Task: estimate the hybrid DFT (HSE06) result for the (100) surface of Zr2AuAg (I4/mmm) (10.6 Å film) (remark: doubtful: it includes the strain energy of another functional's geometry).
Answer: surface energy per unit area 1.48 J m⁻²

Q: What does DFT (r2SCAN) give for the (11-20) surface of MoCo3Si5 (P3m1) (7.5 Å film)?
A: The surface energy per unit area is 2.18 J m⁻².

Q: What does PET-OMAD-S (machine-learned potential) give for the (10-10) surface plane of Pd2AuTe6 (P-31m) (12.3 Å thick film)?
A: The surface energy per unit area is 0.74 J m⁻².

Task: estimate the hybrid DFT (HSE06) result for the (001) surface plane of CrPd3Au (C2/c) (9.0 Å thick film) (remark: not the ground state; doubtful: it includes the strain energy of another functional's geometry).
Answer: surface energy per unit area 1.16 J m⁻²

Q: What does PBEsol+SOC give for the (110) surface plane of rocksalt PuTe (6.5 Å thick film)?
A: The surface energy per unit area is 0.97 J m⁻².

Task: estimate the DFT (r2SCAN) result for the (100) surface plane of Ta2VRu5 (Pbam) (8.0 Å thick film).
Answer: surface energy per unit area 3.14 J m⁻²

Task: estimate the DFT (PBEsol) result for the (100) surface plane of YPd2Zn4 (P4_2/mnm) (7.3 Å thick film).
Answer: surface energy per unit area 1.61 J m⁻²

Q: What does DFT (LDA) give for the (110) surface plane of MgGeN2 (I-42d) (8.3 Å thick film)?
A: The surface energy per unit area is 2.13 J m⁻².

Q: What does DFT (r2SCAN) give for the (001) surface plane of B-Ta2O5 (5.4 Å thick film)?
A: The surface energy per unit area is 1.74 J m⁻².

Q: What does hybrid DFT (HSE06) give for the (100) surface of ZrCuGa (Pnma) (9.7 Å film) (remark: doubtful: it includes the strain energy of another functional's geometry)?
A: The surface energy per unit area is 2.12 J m⁻².

Q: What does DFT (r2SCAN) give for the (110) surface plane of Cd3ZnTe4 (Pmc2_1) (8.6 Å thick film)?
A: The surface energy per unit area is 0.35 J m⁻².

Q: What does hybrid DFT (HSE06) give for the (010) surface plane of TlI3 (Pnma) (6.2 Å thick film)?
A: The surface energy per unit area is 0.02 J m⁻².

Task: estimate the DFT (PBEsol) result for the (10-11) surface plane of hexagonal TiB2 (10.1 Å thick film).
Answer: surface energy per unit area 3.51 J m⁻²

Q: What does HISS give for the (100) surface plane of MnFe3Co (Imm2) (3.6 Å thick film) (remark: doubtful: it includes the strain energy of another functional's geometry)?
A: The surface energy per unit area is 1.14 J m⁻².

Task: estimate the r2SCAN+D4 result for the (110) surface plane of HgZn2S3 (Cmc2_1) (7.6 Å thick film).
Answer: surface energy per unit area 0.47 J m⁻²

Q: What does DFT (PBEsol) give for the (010) surface plane of PdAuAg4 (C2/m) (8.1 Å thick film)?
A: The surface energy per unit area is 1.26 J m⁻².

Task: estimate the HSE12s result for the (10-10) surface plane of BaPt3 (R-3m) (6.6 Å thick film) (remark: doubtful: it includes the strain energy of another functional's geometry).
Answer: surface energy per unit area 1.39 J m⁻²

Task: estimate the DFT (r2SCAN) result for the (100) surface plane of Ba2Cu3Se2O2 (I4/mmm) (8.0 Å thick film).
Answer: surface energy per unit area 0.70 J m⁻²

Q: What does PBEsol+SOC give for the (100) surface plane of Pr2O2Te (I4/mmm) (5.9 Å thick film)?
A: The surface energy per unit area is 1.13 J m⁻².

Q: What does DFT (r2SCAN) give for the (11-20) surface plane of SrNiAl2 (R-3m) (10.4 Å thick film)?
A: The surface energy per unit area is 1.14 J m⁻².

Q: What does MS-B86bl give for the (100) surface plane of Sr2SnSb2 (P4/mbm) (12.3 Å thick film) (remark: doubtful: it includes the strain energy of another functional's geometry)?
A: The surface energy per unit area is 0.38 J m⁻².

Task: estimate the hybrid DFT (HSE06) result for the (010) surface plane of Hf6CN5 (Cmmm) (13.6 Å thick film) (remark: doubtful: it includes the strain energy of another functional's geometry).
Answer: surface energy per unit area 1.44 J m⁻²

Q: What does hybrid DFT (HSE06) give for the (100) surface plane of Pt4Cu3Sn (I4/mmm) (6.0 Å thick film) (remark: doubtful: it includes the strain energy of another functional's geometry)?
A: The surface energy per unit area is 1.68 J m⁻².

Task: estimate the DFT (LDA) result for the (110) surface plane of MoRh2Zn (P4/mmm) (5.9 Å thick film) (remark: doubtful: it includes the strain energy of another functional's geometry).
Answer: surface energy per unit area 2.80 J m⁻²